First-principles data

Compound, Space group, System, Functional, Remark, Result
Sr₂Pd₃Ag₄, Fmmm, -, MS-B86bl, doubtful: it includes the strain energy of another functional's geometry, enthalpy of formation -0.33 eV per atom
C40 moly disilicide, -, "-1.5% strain along the [112̄0] axis, no transverse cell relaxation", HSE06, -, calculated Eg 0.51 eV
Nb2Co4Al3, P-3m1, -, PBEsol, -, transverse elastic wave velocity in the polycrystal 2.701 km s⁻¹; ΘD (elastic) 385.4 K
CuNi₂Sn, P4/mmm, -, LDA, -, calculated Eg 0.00 eV
In₈Bi₂AsP₃, Pm, -, PBEsol+D3(BJ), -, calculated Eg 0.00 eV
Zn3MnO4, Pmmm, -, PBEsol+SOC, -, net spin moment 0.00 Bohr magnetons per atom
AgNCO, Cmcm, -, HSE06+D3, doubtful: it relaxed to a cell whose proportions differ from the given one's by over 8%, calculated min. direct gap 3.768 eV
Cd₅SSeTe₃, R3m, under biaxial strain of +3% in the (0001) plane, PBEsol, -, strain energy per atom 12.15 meV atom⁻¹; mean in-plane stress (negative in compression) 2.162 GPa
HfPd₈, I4/mmm, -, SevenNet-0 (machine-learned potential), -, mean atomic volume 15.8 Å^3/atom
C₂₂H₂₄S₄, P1̄, -, LDA, doubtful: it includes the strain energy of another functional's geometry, enthalpy of formation -0.07 eV per atom
V₅Re₆Si, Cmmm, -, BEEF-vdW, -, DOS near EF (about ±0.4 eV) 0.496 states/eV per atom
VWGe₄, C2/m, -, PBEsol, -, DOS near EF (about ±0.2 eV) 0.379 states/eV per atom